{"formula": "AlB6As7", "sg": "R3", "xc": "PET-OMat-S (machine-learned potential)", "bulk modulus B_0 [GPa]": 114}
{"formula": "SrAu2Al2", "sg": "#129", "xc": "HSE06", "bulk modulus B_0 [GPa]": 78}
{"formula": "NiPd3", "sg": "Cmmm", "case": "on the lattice of PtPd3", "xc": "PET-OMat-S (machine-learned potential)", "bulk modulus B_0 [GPa]": 119}
{"formula": "C17H10N5O8Se4", "sg": "#2", "case": "constrained to the C17H10N5O8S4 lattice", "xc": "r²SCAN+D3(BJ)", "bulk modulus B_0 [GPa]": 18}
{"formula": "NaTlZn2P2", "sg": "#164", "xc": "PBEsol", "bulk modulus B_0 [GPa]": 47}
{"formula": "RhAl5Ir3", "sg": "#44", "xc": "MACE-MPA-0 (machine-learned potential)", "bulk modulus B_0 [GPa]": 188}
{"formula": "Cu2Te", "sg": "#14", "xc": "rVV10", "bulk modulus B_0 [GPa]": 63}
{"formula": "ScZrNi4Al2", "sg": "#187", "xc": "HSE06", "bulk modulus B_0 [GPa]": 141}
{"formula": "Cs2NaZnF6", "sg": "Fm-3m", "xc": "r2SCAN", "bulk modulus B_0 [GPa]": 43}
{"formula": "RhLi7", "sg": "Fm-3m", "xc": "MACE-MPA-0 (machine-learned potential)", "bulk modulus B_0 [GPa]": 28}
{"formula": "Fe3Pt2Ni", "sg": "#156", "xc": "SevenNet-l3i5 (machine-learned potential)", "bulk modulus B_0 [GPa]": 284}
{"formula": "La6LuSe8", "sg": "#225", "xc": "PBEsol", "bulk modulus B_0 [GPa]": 66}
{"formula": "CdTeO4", "sg": "#31", "xc": "PBEsol", "bulk modulus B_0 [GPa]": 46}
{"formula": "HfW2N3", "sg": "#11", "xc": "r2SCAN", "bulk modulus B_0 [GPa]": 319}
{"formula": "TaFeGa5", "sg": "#123", "xc": "PET-OMat-S (machine-learned potential)", "bulk modulus B_0 [GPa]": 116}
{"formula": "ScMnSn", "sg": "#62", "xc": "PET-OMat-S (machine-learned potential)", "bulk modulus B_0 [GPa]": 64}
{"formula": "TiTa3Co8", "sg": "#156", "xc": "PET-OMat-S (machine-learned potential)", "bulk modulus B_0 [GPa]": 203}
{"formula": "Zr8Ir5RhFe2", "sg": "#8", "xc": "PET-OMat-S (machine-learned potential)", "bulk modulus B_0 [GPa]": 149}
{"formula": "ordered Hg0.2Zn0.8S", "sg": "#82", "xc": "Stillinger-Weber (force field)", "bulk modulus B_0 [GPa]": 82}
{"formula": "Fe2PtMnNi4", "sg": "#123", "xc": "MACE-MPA-0 (machine-learned potential)", "bulk modulus B_0 [GPa]": 183}
{"formula": "CoNi2Al3", "sg": "P4/mmm", "xc": "PBEsol", "bulk modulus B_0 [GPa]": 179}
{"formula": "Ti3Mo5", "sg": "#44", "xc": "EAM (force field)", "bulk modulus B_0 [GPa]": 187}
{"formula": "Ag7Cd", "sg": "#69", "case": "constrained to the Ag7In lattice", "xc": "PBEsol", "bulk modulus B_0 [GPa]": 106}
{"formula": "PtCoAl", "sg": "P63/mmc", "xc": "HSE06", "remark": "doubtful", "bulk modulus B_0 [GPa]": 164}
{"formula": "CaPt3Si2", "sg": "#191", "xc": "BLYP", "bulk modulus B_0 [GPa]": 122}
{"formula": "Li2BaGeS3Se", "sg": "#8", "xc": "PET-OMat-S (machine-learned potential)", "bulk modulus B_0 [GPa]": 37}
{"formula": "Mn2Li3Au3", "sg": "#47", "xc": "PBEsol", "remark": "not the ground state; doubtful: the k-mesh, or the interpolation on it, may be too coarse", "bulk modulus B_0 [GPa]": 54}
{"formula": "ordered Mg0.4Hg0.6Te", "sg": "#119", "xc": "PET-OMat-S+D3(BJ) (machine-learned potential)", "bulk modulus B_0 [GPa]": 38}
{"formula": "La2Rh4FeAs3", "sg": "P-4m2", "xc": "PBEsol", "bulk modulus B_0 [GPa]": 154}
{"formula": "Y3PdNiCuGa3", "sg": "#174", "case": "constrained to the Y3PdNiCuAl3 lattice", "xc": "PBEsol", "bulk modulus B_0 [GPa]": 90}
{"formula": "IrNi", "sg": "#221", "xc": "HSE06", "bulk modulus B_0 [GPa]": 315}
{"formula": "InPtAu6", "sg": "I4/mmm", "xc": "r2SCAN", "bulk modulus B_0 [GPa]": 155}